Relaxed structures from a DFT study of CH3OH adsorbed on Ir(111) precovered with 1.9 hfac per nm²

They can include metastable forms and reference structures, such as a clean host or a free molecule. Learned potentials proposed many of the starting structures, and made any amorphous part.

A slab (C16F18H7Ir150O7), relaxed in rev-vdW-DF2 with the first 100 atoms held:
198
Lattice="13.643 0 0 -6.8215 11.8152 0 0 0 30" pbc="T T F"
Ir 1.364 0.788 6
Ir 4.093 0.788 6
Ir 6.821 0.788 6
Ir 9.55 0.788 6
Ir 12.279 0.788 6
Ir 0 3.151 6
Ir 2.729 3.151 6
Ir 5.457 3.151 6
Ir 8.186 3.151 6
Ir 10.914 3.151 6
Ir -1.364 5.514 6
Ir 1.364 5.514 6
Ir 4.093 5.514 6
Ir 6.822 5.514 6
Ir 9.55 5.514 6
Ir -2.729 7.877 6
Ir 0 7.877 6
Ir 2.729 7.877 6
Ir 5.457 7.877 6
Ir 8.186 7.877 6
Ir -4.093 10.24 6
Ir -1.364 10.24 6
Ir 1.364 10.24 6
Ir 4.093 10.24 6
Ir 6.822 10.24 6
Ir 0 0 8.228
Ir 2.729 0 8.228
Ir 5.457 0 8.228
Ir 8.186 0 8.228
Ir 10.914 0 8.228
Ir -1.364 2.363 8.228
Ir 1.364 2.363 8.228
Ir 4.093 2.363 8.228
Ir 6.822 2.363 8.228
Ir 9.55 2.363 8.228
Ir -2.729 4.726 8.228
Ir 0 4.726 8.228
Ir 2.729 4.726 8.228
Ir 5.457 4.726 8.228
Ir 8.186 4.726 8.228
Ir -4.093 7.089 8.228
Ir -1.364 7.089 8.228
Ir 1.364 7.089 8.228
Ir 4.093 7.089 8.228
Ir 6.821 7.089 8.228
Ir -5.457 9.452 8.228
Ir -2.729 9.452 8.228
Ir 0 9.452 8.228
Ir 2.729 9.452 8.228
Ir 5.457 9.452 8.228
Ir 0 1.575 10.456
Ir 2.729 1.575 10.456
Ir 5.457 1.575 10.456
Ir 8.186 1.575 10.456
Ir 10.914 1.575 10.456
Ir -1.364 3.938 10.456
Ir 1.364 3.938 10.456
Ir 4.093 3.938 10.456
Ir 6.822 3.938 10.456
Ir 9.55 3.938 10.456
Ir -2.729 6.301 10.456
Ir 0 6.301 10.456
Ir 2.729 6.301 10.456
Ir 5.457 6.301 10.456
Ir 8.186 6.301 10.456
Ir -4.093 8.665 10.456
Ir -1.364 8.665 10.456
Ir 1.364 8.665 10.456
Ir 4.093 8.665 10.456
Ir 6.821 8.665 10.456
Ir -5.457 11.027 10.456
Ir -2.729 11.027 10.456
Ir 0 11.027 10.456
Ir 2.729 11.027 10.456
Ir 5.457 11.027 10.456
Ir 1.364 0.788 12.684
Ir 4.093 0.788 12.684
Ir 6.821 0.788 12.684
Ir 9.55 0.788 12.684
Ir 12.279 0.788 12.684
Ir 0 3.151 12.684
Ir 2.729 3.151 12.684
Ir 5.457 3.151 12.684
Ir 8.186 3.151 12.684
Ir 10.914 3.151 12.684
Ir -1.364 5.514 12.684
Ir 1.364 5.514 12.684
Ir 4.093 5.514 12.684
Ir 6.822 5.514 12.684
Ir 9.55 5.514 12.684
Ir -2.729 7.877 12.684
Ir 0 7.877 12.684
Ir 2.729 7.877 12.684
Ir 5.457 7.877 12.684
Ir 8.186 7.877 12.684
Ir -4.093 10.24 12.684
Ir -1.364 10.24 12.684
Ir 1.364 10.24 12.684
Ir 4.093 10.24 12.684
Ir 6.822 10.24 12.684
Ir 2.731 0.004 14.897
Ir 5.459 0.006 14.904
Ir 8.194 0.007 14.918
Ir 10.911 0.006 14.929
Ir 4.098 2.343 14.918
Ir 1.366 2.353 14.899
Ir 9.551 2.366 14.895
Ir 12.266 2.359 14.899
Ir -2.715 4.743 14.888
Ir -0.001 4.738 14.921
Ir 2.728 4.713 14.879
Ir 5.474 4.706 14.921
Ir 8.189 4.724 14.906
Ir -4.075 7.092 14.897
Ir -1.355 7.084 14.911
Ir 1.355 7.08 14.905
Ir 4.087 7.086 14.88
Ir 6.828 7.09 14.88
Ir 0.004 9.431 14.927
Ir 2.697 9.441 14.944
Ir -5.459 9.473 14.913
Ir -2.721 9.463 14.911
Ir 5.447 9.468 14.902
Ir 6.823 11.809 14.924
Ir 6.82 2.363 14.951
Ir 2.776 6.269 17.047
Ir -4.135 8.674 17.045
Ir 0.009 11.024 17.046
Ir -0.039 1.609 17.058
Ir 5.44 1.6 17.125
Ir 8.197 1.582 17.082
Ir -1.387 3.918 17.066
Ir 1.38 3.918 17.071
Ir 4.07 3.94 17.073
Ir 6.83 3.979 17.138
Ir 9.59 3.997 17.051
Ir 5.461 6.311 17.072
Ir 8.193 6.327 17.068
Ir 4.087 8.614 17.051
Ir 6.799 8.628 17.062
Ir -1.411 8.726 17.069
Ir -5.498 11.023 17.108
Ir 5.445 11.024 17.121
Ir -2.726 11.05 17.13
Ir 2.679 1.574 17.205
Ir 10.884 1.593 17.228
Ir -2.733 6.357 17.232
Ir 1.333 8.633 17.164
Ir 2.732 11.001 17.153
Ir 0.04 6.214 17.277
O -1.818 8.501 19.015
O -5.363 11.543 19.041
C 2.535 0.584 19.113
C 9.955 1.195 19.125
O 8.645 1.672 19.069
O 5.602 1.322 19.201
C -2.036 7.152 19.162
O 0.958 8.221 19.156
O 5.322 10.742 19.197
C -3.002 11.511 19.219
C 3.017 11.461 19.248
O 7.192 3.914 19.272
C -0.765 6.378 19.271
C 0.582 6.943 19.299
H 7.66 3.059 19.488
C 5.01 0.339 19.725
C 4.182 10.747 19.729
H -0.862 5.403 19.759
H -3.244 10.597 19.779
H 2.118 11.214 19.824
F 2.855 6.4 19.908
H 5.279 3.695 20.121
H 5.994 5.348 20.123
C 1.552 6.191 20.234
F -4.123 7.723 20.179
C 2.289 1.502 20.327
C 10.645 1.85 20.334
F 1.097 2.119 20.251
F 10.609 3.196 20.262
C 6.198 4.279 20.26
F 1.347 4.857 20.265
C -3.012 6.965 20.336
F 11.935 1.474 20.464
F 3.249 2.458 20.456
F 10.243 5.686 20.498
F -0.131 10.751 20.607
F 4.721 8.707 20.831
C 4.109 9.894 21.021
C -1.107 11.615 20.992
H 6.627 4.098 21.255
F 2.84 9.66 21.397
F 2.303 0.779 21.477
F 10.003 1.494 21.484
F 1.38 6.662 21.49
F -2.418 7.36 21.493
F 6.29 0.802 21.683
F -1.948 10.959 21.804
F 4.741 10.541 22.023

A slab (C16F18H7Ir150O7), relaxed in rev-vdW-DF2 with the first 100 atoms held:
198
Lattice="13.643 0 0 -6.8215 11.8152 0 0 0 30" pbc="T T F"
Ir 1.364 0.788 6
Ir 4.093 0.788 6
Ir 6.821 0.788 6
Ir 9.55 0.788 6
Ir 12.279 0.788 6
Ir 0 3.151 6
Ir 2.729 3.151 6
Ir 5.457 3.151 6
Ir 8.186 3.151 6
Ir 10.914 3.151 6
Ir -1.364 5.514 6
Ir 1.364 5.514 6
Ir 4.093 5.514 6
Ir 6.822 5.514 6
Ir 9.55 5.514 6
Ir -2.729 7.877 6
Ir 0 7.877 6
Ir 2.729 7.877 6
Ir 5.457 7.877 6
Ir 8.186 7.877 6
Ir -4.093 10.24 6
Ir -1.364 10.24 6
Ir 1.364 10.24 6
Ir 4.093 10.24 6
Ir 6.822 10.24 6
Ir 0 0 8.228
Ir 2.729 0 8.228
Ir 5.457 0 8.228
Ir 8.186 0 8.228
Ir 10.914 0 8.228
Ir -1.364 2.363 8.228
Ir 1.364 2.363 8.228
Ir 4.093 2.363 8.228
Ir 6.822 2.363 8.228
Ir 9.55 2.363 8.228
Ir -2.729 4.726 8.228
Ir 0 4.726 8.228
Ir 2.729 4.726 8.228
Ir 5.457 4.726 8.228
Ir 8.186 4.726 8.228
Ir -4.093 7.089 8.228
Ir -1.364 7.089 8.228
Ir 1.364 7.089 8.228
Ir 4.093 7.089 8.228
Ir 6.821 7.089 8.228
Ir -5.457 9.452 8.228
Ir -2.729 9.452 8.228
Ir 0 9.452 8.228
Ir 2.729 9.452 8.228
Ir 5.457 9.452 8.228
Ir 0 1.575 10.456
Ir 2.729 1.575 10.456
Ir 5.457 1.575 10.456
Ir 8.186 1.575 10.456
Ir 10.914 1.575 10.456
Ir -1.364 3.938 10.456
Ir 1.364 3.938 10.456
Ir 4.093 3.938 10.456
Ir 6.822 3.938 10.456
Ir 9.55 3.938 10.456
Ir -2.729 6.301 10.456
Ir 0 6.301 10.456
Ir 2.729 6.301 10.456
Ir 5.457 6.301 10.456
Ir 8.186 6.301 10.456
Ir -4.093 8.665 10.456
Ir -1.364 8.665 10.456
Ir 1.364 8.665 10.456
Ir 4.093 8.665 10.456
Ir 6.821 8.665 10.456
Ir -5.457 11.027 10.456
Ir -2.729 11.027 10.456
Ir 0 11.027 10.456
Ir 2.729 11.027 10.456
Ir 5.457 11.027 10.456
Ir 1.364 0.788 12.684
Ir 4.093 0.788 12.684
Ir 6.821 0.788 12.684
Ir 9.55 0.788 12.684
Ir 12.279 0.788 12.684
Ir 0 3.151 12.684
Ir 2.729 3.151 12.684
Ir 5.457 3.151 12.684
Ir 8.186 3.151 12.684
Ir 10.914 3.151 12.684
Ir -1.364 5.514 12.684
Ir 1.364 5.514 12.684
Ir 4.093 5.514 12.684
Ir 6.822 5.514 12.684
Ir 9.55 5.514 12.684
Ir -2.729 7.877 12.684
Ir 0 7.877 12.684
Ir 2.729 7.877 12.684
Ir 5.457 7.877 12.684
Ir 8.186 7.877 12.684
Ir -4.093 10.24 12.684
Ir -1.364 10.24 12.684
Ir 1.364 10.24 12.684
Ir 4.093 10.24 12.684
Ir 6.822 10.24 12.684
Ir 10.914 0.006 14.926
Ir 1.358 2.364 14.895
Ir 4.087 2.36 14.875
Ir 6.827 2.366 14.924
Ir 9.541 2.354 14.892
Ir 12.262 2.353 14.899
Ir -2.699 4.727 14.914
Ir 0.007 4.732 14.897
Ir 5.473 4.712 14.909
Ir 8.189 4.726 14.899
Ir 2.726 4.755 14.899
Ir -4.082 7.121 14.929
Ir 1.363 7.081 14.902
Ir 4.08 7.083 14.913
Ir 6.83 7.09 14.874
Ir -2.735 9.449 14.902
Ir -0.003 9.446 14.873
Ir -5.449 9.459 14.909
Ir 2.732 9.46 14.893
Ir 5.465 9.475 14.905
Ir -4.123 11.799 14.909
Ir -1.366 11.813 14.884
Ir -0.002 0.024 14.993
Ir -1.336 7.091 14.963
Ir 1.347 11.803 14.962
Ir 9.555 3.977 17.041
Ir 4.101 8.643 17.047
Ir 6.805 8.61 17.044
Ir 1.393 8.672 17.042
Ir -0.043 1.617 17.126
Ir 2.748 1.575 17.06
Ir 5.428 1.598 17.054
Ir 8.152 1.575 17.079
Ir -1.435 3.914 17.093
Ir 1.428 3.905 17.096
Ir 4.097 3.921 17.056
Ir -2.736 6.291 17.075
Ir 2.754 6.283 17.125
Ir 5.478 6.304 17.061
Ir 8.182 6.307 17.075
Ir -1.304 8.634 17.08
Ir -5.441 11.039 17.13
Ir -0.019 10.983 17.111
Ir 5.445 11.019 17.14
Ir -2.722 11.093 17.105
Ir 10.835 1.566 17.2
Ir 6.816 3.955 17.155
Ir 2.743 10.982 17.171
Ir 0.004 6.279 17.339
Ir -4.083 8.665 17.327
O -0.51 3.044 18.807
O -0.984 9.869 18.811
C 0.631 3.873 19.023
C -2.284 10.415 19.03
C 9.913 1.235 19.127
O 8.594 1.684 19.058
O 2.379 6.342 19.131
O -5.321 10.636 19.125
C -3.263 9.289 19.247
O 5.323 10.803 19.217
O 7.093 3.87 19.31
C 0.163 5.282 19.259
C 1.06 6.403 19.339
C -4.694 9.465 19.306
C 3.009 11.489 19.251
H 7.677 3.07 19.466
H -0.77 5.366 19.828
H -2.861 8.433 19.799
C 4.206 10.855 19.783
H 2.118 11.235 19.841
F 6.893 8.394 19.943
H 5.282 3.039 20.009
F 1.224 8.7 20.008
F 5.688 0.44 20.059
F 1.519 1.931 20.094
H 5.446 4.83 20.085
C 1.411 3.27 20.203
F 10.584 3.272 20.209
C 5.965 3.874 20.224
C -2.158 11.374 20.224
F 2.656 3.783 20.324
C 8.196 8.548 20.283
F 3.546 0.266 20.448
C 10.534 1.927 20.357
F 8.743 7.312 20.375
C 0.712 7.495 20.359
F 11.775 1.478 20.639
F -0.618 7.636 20.552
F 4.072 8.786 20.899
C 4.174 10.116 21.145
H 6.36 3.799 21.246
F 0.757 3.528 21.368
F -1.884 10.666 21.353
F 9.768 1.685 21.458
F 8.227 9.101 21.516
F 1.26 7.162 21.55
F 5.297 10.337 21.84
F 3.12 10.486 21.895

A slab (C16F18H7Ir150O7), relaxed in rev-vdW-DF2 with the first 100 atoms held:
198
Lattice="13.643 0 0 -6.8215 11.8152 0 0 0 30" pbc="T T F"
Ir 1.364 0.788 6
Ir 4.093 0.788 6
Ir 6.821 0.788 6
Ir 9.55 0.788 6
Ir 12.279 0.788 6
Ir 0 3.151 6
Ir 2.729 3.151 6
Ir 5.457 3.151 6
Ir 8.186 3.151 6
Ir 10.914 3.151 6
Ir -1.364 5.514 6
Ir 1.364 5.514 6
Ir 4.093 5.514 6
Ir 6.822 5.514 6
Ir 9.55 5.514 6
Ir -2.729 7.877 6
Ir 0 7.877 6
Ir 2.729 7.877 6
Ir 5.457 7.877 6
Ir 8.186 7.877 6
Ir -4.093 10.24 6
Ir -1.364 10.24 6
Ir 1.364 10.24 6
Ir 4.093 10.24 6
Ir 6.822 10.24 6
Ir 0 0 8.228
Ir 2.729 0 8.228
Ir 5.457 0 8.228
Ir 8.186 0 8.228
Ir 10.914 0 8.228
Ir -1.364 2.363 8.228
Ir 1.364 2.363 8.228
Ir 4.093 2.363 8.228
Ir 6.822 2.363 8.228
Ir 9.55 2.363 8.228
Ir -2.729 4.726 8.228
Ir 0 4.726 8.228
Ir 2.729 4.726 8.228
Ir 5.457 4.726 8.228
Ir 8.186 4.726 8.228
Ir -4.093 7.089 8.228
Ir -1.364 7.089 8.228
Ir 1.364 7.089 8.228
Ir 4.093 7.089 8.228
Ir 6.821 7.089 8.228
Ir -5.457 9.452 8.228
Ir -2.729 9.452 8.228
Ir 0 9.452 8.228
Ir 2.729 9.452 8.228
Ir 5.457 9.452 8.228
Ir 0 1.575 10.456
Ir 2.729 1.575 10.456
Ir 5.457 1.575 10.456
Ir 8.186 1.575 10.456
Ir 10.914 1.575 10.456
Ir -1.364 3.938 10.456
Ir 1.364 3.938 10.456
Ir 4.093 3.938 10.456
Ir 6.822 3.938 10.456
Ir 9.55 3.938 10.456
Ir -2.729 6.301 10.456
Ir 0 6.301 10.456
Ir 2.729 6.301 10.456
Ir 5.457 6.301 10.456
Ir 8.186 6.301 10.456
Ir -4.093 8.665 10.456
Ir -1.364 8.665 10.456
Ir 1.364 8.665 10.456
Ir 4.093 8.665 10.456
Ir 6.821 8.665 10.456
Ir -5.457 11.027 10.456
Ir -2.729 11.027 10.456
Ir 0 11.027 10.456
Ir 2.729 11.027 10.456
Ir 5.457 11.027 10.456
Ir 1.364 0.788 12.684
Ir 4.093 0.788 12.684
Ir 6.821 0.788 12.684
Ir 9.55 0.788 12.684
Ir 12.279 0.788 12.684
Ir 0 3.151 12.684
Ir 2.729 3.151 12.684
Ir 5.457 3.151 12.684
Ir 8.186 3.151 12.684
Ir 10.914 3.151 12.684
Ir -1.364 5.514 12.684
Ir 1.364 5.514 12.684
Ir 4.093 5.514 12.684
Ir 6.822 5.514 12.684
Ir 9.55 5.514 12.684
Ir -2.729 7.877 12.684
Ir 0 7.877 12.684
Ir 2.729 7.877 12.684
Ir 5.457 7.877 12.684
Ir 8.186 7.877 12.684
Ir -4.093 10.24 12.684
Ir -1.364 10.24 12.684
Ir 1.364 10.24 12.684
Ir 4.093 10.24 12.684
Ir 6.822 10.24 12.684
Ir 2.724 0.015 14.905
Ir 5.457 0.003 14.892
Ir 1.371 2.371 14.902
Ir 4.079 2.377 14.917
Ir 6.817 2.365 14.889
Ir 9.548 2.363 14.879
Ir 12.277 2.361 14.869
Ir -2.723 4.739 14.908
Ir 0.012 4.734 14.934
Ir 2.721 4.73 14.913
Ir 5.444 4.728 14.901
Ir 8.179 4.734 14.897
Ir -4.092 7.092 14.918
Ir -1.351 7.083 14.926
Ir 4.082 7.096 14.943
Ir 6.828 7.099 14.925
Ir -2.734 9.449 14.884
Ir 0.018 9.44 14.909
Ir 2.741 9.449 14.903
Ir 8.186 9.446 14.885
Ir 5.456 9.452 14.938
Ir 1.377 11.807 14.893
Ir 4.097 11.795 14.91
Ir 6.811 11.806 14.918
Ir 1.372 7.09 14.977
Ir -0.03 1.589 17.049
Ir -5.429 11.045 17.041
Ir 2.755 1.555 17.123
Ir 5.467 1.59 17.073
Ir 8.176 1.581 17.066
Ir 10.895 1.593 17.067
Ir -1.385 3.892 17.06
Ir 6.817 3.919 17.076
Ir 9.53 3.898 17.057
Ir -2.73 6.296 17.098
Ir 2.766 6.329 17.122
Ir 5.481 6.296 17.061
Ir -1.395 8.694 17.058
Ir 1.311 8.702 17.113
Ir 6.843 8.668 17.091
Ir -2.724 11.016 17.062
Ir -0.037 11.066 17.054
Ir 5.462 11.076 17.133
Ir 1.344 3.896 17.16
Ir 4.1 3.971 17.202
Ir -0.019 6.291 17.156
Ir 8.197 6.259 17.171
Ir -4.091 8.672 17.172
Ir 4.112 8.688 17.172
Ir 2.7 11.043 17.167
O 7.412 8.873 19.029
O 1.451 9.283 19.034
C 3.341 4.57 19.119
O 3.104 5.934 19.066
C 8.681 8.327 19.097
C 2.527 10.142 19.099
O 2.462 1.512 19.21
C 1.953 3.874 19.233
O -2.863 6.087 19.222
C 3.814 9.254 19.239
O 5.581 10.887 19.218
C 8.488 6.803 19.269
O -0.225 6.069 19.353
H -1.191 5.892 19.479
C 1.918 2.515 19.734
C 9.586 5.973 19.659
H 1.277 4.524 19.801
H 7.568 6.589 19.828
H 3.567 8.357 19.828
C 4.968 9.955 19.784
F 7.946 0.05 20.016
F 5.441 5.032 20.176
H -0.315 8.014 20.177
F -4.281 10.342 20.208
C 4.292 4.33 20.306
H 1.254 7.146 20.301
F -2.89 8.659 20.298
C -4.206 8.999 20.267
C 2.226 11.119 20.258
C 0.168 7.046 20.362
F 10.074 0.156 20.498
F 4.616 3.024 20.456
F -0.241 2.287 20.648
F 10.302 3.914 20.628
F 8.167 4.372 20.735
C 9.4 4.905 20.756
C 1.074 2.219 20.997
F 5.729 8.244 21.248
C 5.474 9.574 21.2
H -0.129 6.641 21.34
F 1.984 10.432 21.403
F 1.321 1.006 21.494
F 3.71 4.735 21.466
F -4.733 8.607 21.456
F 6.573 10.25 21.535
F 1.29 3.139 21.959
F 9.59 5.49 21.966
F 4.518 9.833 22.119

A slab (C16F18H7Ir150O7), relaxed in rev-vdW-DF2 with the first 100 atoms held:
198
Lattice="13.643 0 0 -6.8215 11.8152 0 0 0 30" pbc="T T F"
Ir 1.364 0.788 6
Ir 4.093 0.788 6
Ir 6.821 0.788 6
Ir 9.55 0.788 6
Ir 12.279 0.788 6
Ir 0 3.151 6
Ir 2.729 3.151 6
Ir 5.457 3.151 6
Ir 8.186 3.151 6
Ir 10.914 3.151 6
Ir -1.364 5.514 6
Ir 1.364 5.514 6
Ir 4.093 5.514 6
Ir 6.822 5.514 6
Ir 9.55 5.514 6
Ir -2.729 7.877 6
Ir 0 7.877 6
Ir 2.729 7.877 6
Ir 5.457 7.877 6
Ir 8.186 7.877 6
Ir -4.093 10.24 6
Ir -1.364 10.24 6
Ir 1.364 10.24 6
Ir 4.093 10.24 6
Ir 6.822 10.24 6
Ir 0 0 8.228
Ir 2.729 0 8.228
Ir 5.457 0 8.228
Ir 8.186 0 8.228
Ir 10.914 0 8.228
Ir -1.364 2.363 8.228
Ir 1.364 2.363 8.228
Ir 4.093 2.363 8.228
Ir 6.822 2.363 8.228
Ir 9.55 2.363 8.228
Ir -2.729 4.726 8.228
Ir 0 4.726 8.228
Ir 2.729 4.726 8.228
Ir 5.457 4.726 8.228
Ir 8.186 4.726 8.228
Ir -4.093 7.089 8.228
Ir -1.364 7.089 8.228
Ir 1.364 7.089 8.228
Ir 4.093 7.089 8.228
Ir 6.821 7.089 8.228
Ir -5.457 9.452 8.228
Ir -2.729 9.452 8.228
Ir 0 9.452 8.228
Ir 2.729 9.452 8.228
Ir 5.457 9.452 8.228
Ir 0 1.575 10.456
Ir 2.729 1.575 10.456
Ir 5.457 1.575 10.456
Ir 8.186 1.575 10.456
Ir 10.914 1.575 10.456
Ir -1.364 3.938 10.456
Ir 1.364 3.938 10.456
Ir 4.093 3.938 10.456
Ir 6.822 3.938 10.456
Ir 9.55 3.938 10.456
Ir -2.729 6.301 10.456
Ir 0 6.301 10.456
Ir 2.729 6.301 10.456
Ir 5.457 6.301 10.456
Ir 8.186 6.301 10.456
Ir -4.093 8.665 10.456
Ir -1.364 8.665 10.456
Ir 1.364 8.665 10.456
Ir 4.093 8.665 10.456
Ir 6.821 8.665 10.456
Ir -5.457 11.027 10.456
Ir -2.729 11.027 10.456
Ir 0 11.027 10.456
Ir 2.729 11.027 10.456
Ir 5.457 11.027 10.456
Ir 1.364 0.788 12.684
Ir 4.093 0.788 12.684
Ir 6.821 0.788 12.684
Ir 9.55 0.788 12.684
Ir 12.279 0.788 12.684
Ir 0 3.151 12.684
Ir 2.729 3.151 12.684
Ir 5.457 3.151 12.684
Ir 8.186 3.151 12.684
Ir 10.914 3.151 12.684
Ir -1.364 5.514 12.684
Ir 1.364 5.514 12.684
Ir 4.093 5.514 12.684
Ir 6.822 5.514 12.684
Ir 9.55 5.514 12.684
Ir -2.729 7.877 12.684
Ir 0 7.877 12.684
Ir 2.729 7.877 12.684
Ir 5.457 7.877 12.684
Ir 8.186 7.877 12.684
Ir -4.093 10.24 12.684
Ir -1.364 10.24 12.684
Ir 1.364 10.24 12.684
Ir 4.093 10.24 12.684
Ir 6.822 10.24 12.684
Ir 2.725 0.014 14.899
Ir 5.456 0.028 14.906
Ir 4.094 2.35 14.902
Ir 9.561 2.36 14.872
Ir -2.717 4.733 14.903
Ir -0.012 4.719 14.899
Ir 2.723 4.718 14.868
Ir 5.474 4.712 14.899
Ir 8.18 4.721 14.905
Ir -1.388 7.074 14.906
Ir 1.357 7.088 14.886
Ir 6.815 7.092 14.875
Ir 2.756 9.441 14.906
Ir -5.461 9.462 14.874
Ir -2.727 9.459 14.889
Ir 0 9.452 14.874
Ir 5.445 9.461 14.908
Ir 1.366 11.81 14.883
Ir 4.106 11.81 14.9
Ir 6.842 2.345 14.976
Ir -1.368 2.377 14.963
Ir 1.381 2.36 14.966
Ir -4.081 7.117 14.965
Ir 4.061 7.086 14.964
Ir 6.81 11.805 14.966
Ir 4.111 3.962 17.029
Ir 9.536 3.958 17.037
Ir 6.813 8.621 17.039
Ir 5.46 1.546 17.116
Ir 0 1.575 17.089
Ir 8.241 1.581 17.108
Ir 10.917 1.643 17.084
Ir 1.422 3.911 17.077
Ir -2.723 6.331 17.127
Ir 2.721 6.26 17.121
Ir 5.471 6.295 17.063
Ir 8.156 6.31 17.066
Ir 0.01 6.372 17.105
Ir -4.132 8.688 17.125
Ir -1.341 8.666 17.054
Ir 1.348 8.688 17.056
Ir 4.063 8.656 17.131
Ir -5.516 10.993 17.083
Ir -2.679 10.99 17.104
Ir -0.013 11.007 17.052
Ir 2.663 11.001 17.102
Ir 6.822 3.973 17.15
Ir -1.347 3.965 17.343
Ir 5.429 11.034 17.347
Ir 2.734 1.554 17.357
O 9.695 1.309 18.802
O 1.75 5.133 18.802
O -4.611 10.098 18.805
C 0.462 5.7 19.03
C -3.475 10.934 19.029
C 3.025 11.724 19.029
O -2.565 5.981 19.133
O 4.282 8.96 19.132
O 5.081 1.674 19.157
C 2.88 0.529 19.258
C 3.736 1.685 19.336
O 6.804 3.74 19.296
C -0.532 4.594 19.255
C -1.953 4.809 19.336
C 4.999 10.071 19.339
C 4.48 11.412 19.26
H 6.093 3.059 19.484
H 11.847 0.356 19.831
H 1.94 0.604 19.816
H -0.146 3.74 19.82
H 5.835 5.5 19.945
F 9.63 3.799 20.027
H 7.632 5.463 20.05
F 6.881 8.758 20.032
F 7.72 0.135 20.09
F 3.854 3.95 20.101
F 1.702 7.442 20.089
F -2.561 8.999 20.087
C 6.713 4.881 20.186
C 0.614 6.655 20.224
C -2.714 10.332 20.22
C 2.117 11.379 20.221
C 3.339 2.728 20.385
C 10.931 3.957 20.363
F -0.458 7.442 20.405
C 6.113 9.822 20.365
F 1.949 10.059 20.387
F -1.501 10.885 20.389
F 11.477 2.733 20.544
F 2.006 2.851 20.543
F 6.917 10.895 20.542
H 6.651 4.503 21.216
F 9.488 0.057 21.367
F 0.785 5.927 21.365
F -3.423 10.544 21.364
F 3.858 2.356 21.582
F 10.96 4.593 21.558
F 5.543 9.543 21.561
